{"compound": "PdBi17Y6O36", "space_group": "No. 1", "method": "DFT-r2SCAN", "bulk modulus B [GPa]": 54}
{"compound": "GaMn2SbO6", "space_group": "No. 146", "system": "neutral Mn monovacancy, Mn-rich", "method": "r2SCAN+U", "formation enthalpy [eV]": 4.87}
{"compound": "tetragonal lanthanum orthovanadate", "system": "neutral vanadium monovacancy", "method": "DFT-r2SCAN", "total magnetic moment difference (cell with one vacancy minus perfect cell) [Bohr magnetons]": 1}
{"compound": "Bi4P3Te", "space_group": "Pm", "system": "(10-1) surface", "method": "r2SCAN+rVV10", "surface energy σ [J/m2]": 0.37}
{"compound": "ScBi15O24", "space_group": "No. 6", "method": "DFT-r2SCAN", "volume [Å3/atom]": 16.8}
{"compound": "In3YN4", "space_group": "No. 8", "method": "a fit to the RPA's screening (on r2SCAN's bands)", "range-separation parameter μ [Å⁻¹]": 1.31}
{"compound": "orthorhombic BiSbSe3", "space_group": "No. 62", "system": "temperature: 300, carriers: electrons, doping: 19", "method": "strained cells' stresses (r2SCAN+rVV10)", "longitudinal modulus C_L as entered in AMSET [GPa]": 51}
{"compound": "sulvanite-type Cu3VTe4", "space_group": "P-43m", "system": "neutral Cu vacancy, Cu-rich", "method": "DFT-r2SCAN", "formation enthalpy [eV]": 0.83}